DFT results

crystal	method	shortest nearest-neighbor distance across the interface [Å]	dipole potential step across the interface [eV]
PtO2(010) covered by fcc Co(110)	r²SCAN+rVV10	1.84	-2.89
CsPbF3(110) covered by hexagonal C(0001)	r²SCAN+rVV10	3.00	-0.22
t-HfO2(101) covered by Co2FeAl(111)	r²SCAN+rVV10	1.78	0.10
ZnSnF6(01-12) covered by Al(111)	r²SCAN+rVV10	1.85	-1.62